First-principles data

Crystal, Symmetry, Case, Method, Average distance from each atom to its closest neighbor [Å], Geometric slab thickness excluding atomic radii [Å], Minimum atomic pair distance r_min [Å]
ordered SnS1.5Se0.5, "Imm2, no. 44", "(110) surface, 15.7 Å thick", GGA-PBEsol, 2.562, 13.86, 2.475
Fe2As, "P4/nmm, no. 129", "(001) surface, 11.6 Å thick", GGA-PBEsol, 2.385, 9.165, 2.315
ThCr2Si2-type Co2SrP2, "I4/mmm, no. 139", "(101) surface, 3.5 Å thick", GGA-PBEsol, 2.315, 2.408, 2.127
Pb2ZrTiO6, Amm2, "(010) surface, 16.0 Å film", GGA-PBEsol, 2.029, 15.62, 1.761